Calculated properties

Formula; Case; Theory; Remark; Result
reaction H2* → 2 H* on Ru(0001) precovered with 1.3 chd per nm²; 1.59 nm² cell, chd: 1,3-cyclohexadiene; harmonic transition-state theory on r2SCAN+rVV10//rev-vdW-DF2; "the same calculation in rev-vdW-DF2 missed its lab check on clean surfaces' barriers; the search may have missed a lower arrangement of the layer"; "lg(k_fwd/s⁻¹) at 200 °C 11.6; lg(k_fwd/s⁻¹) at 300 °C 11.8; lg(k_fwd/s⁻¹) at 400 °C 12.0; common logarithm of the rate constant of the back reaction in s⁻¹ per site, at 300 °C and unit coverages 6.0; base-10 logarithm of the reaction probability per incident gas molecule at 300 °C, if not blocked by the layer 0.0"
dissociation of adsorbed CH₃CHCHC into adsorbed CH₃CCHC and H on Rh(111); -; harmonic transition-state theory on r2SCAN+rVV10//rev-vdW-DF2; "the same calculation in rev-vdW-DF2 missed its lab check on barriers; the slab's lower magnetic state isn't used"; "lg(k_fwd/s⁻¹) at 200 °C 9.2; lg(k_fwd/s⁻¹) at 300 °C 10.0; lg(k_fwd/s⁻¹) at 400 °C 10.5; common logarithm of the rate constant of the back reaction in s⁻¹ per site, at 300 °C and unit coverages 7.6"
reaction SiH₄* + F* → SiH₃* + HF* on Si-terminated tetragonal WSi₂(112); -; harmonic transition-state theory on rev-vdW-DF2; this method missed its lab check on barriers; "200 °C forward rate constant per site at unit coverages, log10(k/s⁻¹) -8.6; 300 °C forward rate constant per site at unit coverages, log10(k/s⁻¹) -5.1; 400 °C forward rate constant per site at unit coverages, log10(k/s⁻¹) -2.6; common logarithm of the rate constant of the back reaction in s⁻¹ per site, at 300 °C and unit coverages 3.1"
Al(CH₃)₃I* dissociation into Al(CH₃)₂I* and CH₃* on the Al-terminated θ-CuAl₂(001) surface; -; harmonic transition-state theory on RPBE//rev-vdW-DF2; -; "lg(k_fwd/s⁻¹) at 200 °C 8.9; lg(k_fwd/s⁻¹) at 300 °C 9.6; lg(k_fwd/s⁻¹) at 400 °C 10.1; common logarithm of the rate constant of the back reaction in s⁻¹ per site, at 300 °C and unit coverages 5.1"
dissociation of adsorbed CH₂CHCHCHO into adsorbed CH₂CHCHCO and H on Ir(211); -; harmonic transition-state theory on r2SCAN+rVV10//rev-vdW-DF2; the same calculation in rev-vdW-DF2 missed its lab check on barriers; "lg(k_fwd/s⁻¹) at 200 °C 5.0; lg(k_fwd/s⁻¹) at 300 °C 6.4; lg(k_fwd/s⁻¹) at 400 °C 7.5; common logarithm of the rate constant of the back reaction in s⁻¹ per site, at 300 °C and unit coverages 5.3"
reaction TiCpNCl3* → TiCpNCl2* + Cl* on N/Ti-terminated TiN(100); -; harmonic transition-state theory on r2SCAN+rVV10//rev-vdW-DF2; the same calculation in rev-vdW-DF2 missed its lab check on barriers; "lg(k_fwd/s⁻¹) at 200 °C 8.1; lg(k_fwd/s⁻¹) at 300 °C 9.0; lg(k_fwd/s⁻¹) at 400 °C 9.6; common logarithm of the rate constant of the back reaction in s⁻¹ per site, at 300 °C and unit coverages 7.5"
Al(CH₃)I₂(ads) → AlI₂(ads) + CH₃(ads) on Al₃Ta(110) with Al termination; -; harmonic transition-state theory on RPBE//rev-vdW-DF2; the saddle has no imaginary mode on a rigid slab; "lg(k_fwd/s⁻¹) at 200 °C 5.5; lg(k_fwd/s⁻¹) at 300 °C 6.7; lg(k_fwd/s⁻¹) at 400 °C 7.6; common logarithm of the rate constant of the back reaction in s⁻¹ per site, at 300 °C and unit coverages 8.9; log10 of the reactive sticking probability at 300 °C -1.1"
decomposition of surface-bound CH₃CH₂OH to surface-bound CH₃CHOH and H on Mo(110) with 1.8 coadsorbed CH₂CHCHCH₂ per nm²; periodic surface cell of 1.12 square nanometres; harmonic transition-state theory on r2SCAN+rVV10//rev-vdW-DF2; the same calculation in rev-vdW-DF2 missed its lab check on clean surfaces' barriers; "lg(k_fwd/s⁻¹) at 200 °C 7.2; lg(k_fwd/s⁻¹) at 300 °C 8.2; lg(k_fwd/s⁻¹) at 400 °C 8.9; common logarithm of the rate constant of the back reaction in s⁻¹ per site, at 300 °C and unit coverages 2.2"